Computed values

Compound & Symmetry & Case & Theory & Remark & Result \\
\hline
IrPt & I41/amd & - & r²SCAN+SOC & doubtful: it includes the strain energy of another functional's geometry & ΔHf 0.08 eV/atom \\
Hf7C3 & R-3m, no. 166 & Sc substituting for Hf (site 2 of 4), sublattice concentration 1/28 & PET-MAD-S 1.6 (machine-learned potential) & - & substitution energy 0.71 eV \\
ZrFeCoIn & F-43m & Ta substituting for Zr, 25% Ta & SCAN & - & density of states N(E) averaged over approximately EF ± 0.4 eV 0.705 states/eV per atom \\
alpha-arsenic telluride & C2/m, no. 12 & S substituting for As (3-fold site), sublattice concentration 1/12 & LDA & doubtful: it includes the strain energy of another functional's geometry & substitution energy 0.70 eV \\